Simulation summary

| formula | symmetry | functional | mean distance from the Se site to its first shell of neighbours [Å] |
|---|---|---|---|
| ZnSnSe<sub>2</sub> | Pm, no. 6 | DFT (PBEsol) | 2.618 |